Task: estimate the HISS result for interstitial H near the interface of nitrided SiO2 on 4H-SiC(11-20) (2.1 Å into the amorphous SiO2 from interface 1, bonded to 1 N at charge +1, bonded to 1 Si at charge -1) (remark: one site in one model; its rebonding leaves an atom further out short of a bond; its depth differs with its charge; the same calculation in HSE06 missed its lab check).
Answer: disproportionation energy U_eff for 2 D^q → D^(q+1) + D^(q−1), q = 0 -1.67 eV